Computed values

compound  space group  case  theory  remark  result  measured
magnesium sulfide MgS  F-43m  -  MACE-MPA-0 (machine-learned potential)  -  bulk modulus 57 GPa  MgS (Fm-3m): bulk modulus 78.9 GPa
platinum telluride PtTe<sub>2</sub>  P-3m1  -  SCAN  -  density of states within about 0.2 eV of the Fermi level 0.395 states/eV per atom  -
intermetallic DyHf<sub>2</sub>Zr  Pmm2  -  PET-OMat-S (machine-learned potential)  -  bulk modulus 79 GPa  -
ordered Ga<sub>0.5</sub>Al<sub>0.5</sub>Sb  P-4m2  uniaxial [110] strain of +1%  PET-OMat-S (machine-learned potential)  without LO-TO splitting  highest zone-center phonon frequency 316 cm⁻¹  -
orthorhombic tridymite (SiO<sub>2</sub>)  C222<sub>1</sub>  biaxial ε<sub>∥</sub> = -0.75%, (001) plane  non-SCC DFTB (tight binding)  -  energy relative to the unstrained cell 0.356 meV/atom; mean in-plane stress, positive in tension -0.547 GPa  -
alpha-quartz-type FePO<sub>4</sub>  P3<sub>1</sub>21  biaxial ε<sub>∥</sub> = -1.5%, (11-20) plane  DFT (PBEsol)  not the ground state  strain normal to the (11-20) plane 0.801 %  -
cadmium copper oxide CdCu<sub>3</sub>O<sub>4</sub>  Cm  -  DFT (PBE)  -  density of states within about 0.4 eV of the Fermi level 0.832 states/eV per atom  -
lead tin bromide PbSnBr<sub>6</sub>  P312  -  rev-vdW-DF2  -  formation energy -0.97 eV per atom  -
YAg4In  F-43m  -1.5% biaxial strain in the (001) plane  r2SCAN meta-GGA  doubtful  density of states within about 0.2 eV of the Fermi level 0.063 states/eV per atom  -
intermetallic NbMoAl<sub>6</sub>  Cmmm  -  MACE-MPA-0 (machine-learned potential)  -  bulk modulus 152 GPa  -
magnesium cadmium zinc oxide MgCd<sub>2</sub>ZnO<sub>4</sub>  Pmmm  3 GPa  DFT (PBE)  -  lattice constant a 3.222 Å; lattice constant b 4.541 Å; lattice constant c 6.428 Å; density 6.684 g/cm³; mean distance to the nearest neighbour 2.264 Å; mean distance from the O site to its 6 nearest neighbours 2.274 Å  -
CdGe<sub>2</sub>I<sub>6</sub>  P-3m1  -  PBE0@PBE  -  calculated band gap 3.22 eV  -
SbFeCTe  Pmn21  on the lattice of RuFeCTe  DFT (PBEsol)  -  mean distance to the nearest neighbour 2.076 Å; mean distance from the Sb site to its 3 nearest neighbours 2.031 Å  -
anti-NiAs-type NbN  -  -  DFT (PBEsol)  -  formation energy -1.55 eV per atom  NbN (phase not stated): formation enthalpy -56.2 kcal/mol (298 K)
SnMg<sub>2</sub>SiN<sub>4</sub>  I-4  uniaxially strained by +1.5% along [100], zero transverse strain  DFT (PBE)  -  calculated band gap 1.92 eV  -
ZrSiSe<sub>4</sub>  P-4m2  4 GPa  DFT (PBE)  -  calculated band gap 0.00 eV  -
NbSiC<sub>2</sub>  P-4m2  -  MACE-MPA-0 (machine-learned potential)  without LO-TO splitting  highest zone-center phonon frequency 515 cm⁻¹  -
HgMgSeTe  R3m  -  r2SCAN meta-GGA  -  volume 31.0 Å³ per atom  -
intermetallic Co<sub>7</sub>Ru  Im-3m  -  DFT-LDA  -  formation energy 0.25 eV per atom  -
Nb<sub>2</sub>CN  P4/nmm  -  DFT (PBE)  -  volume 11.0 Å³ per atom  -
cubic perovskite BaMoO3  Pm-3m  -  r2SCAN meta-GGA  -  volume 13.2 Å³ per atom  -
SrSnZr2O6  Pmm2  -  DFT (PBEsol)  -  formation energy -3.11 eV per atom  -
MgZnSe2  P3m1  -1% uniaxial strain along [1-100]  MACE-MPA-0 (machine-learned potential)  without LO-TO splitting  highest zone-center phonon frequency 274 cm⁻¹  -
TiSiO<sub>4</sub>  Cmmm  -  LDA+U  -  volume 9.0 Å³ per atom  -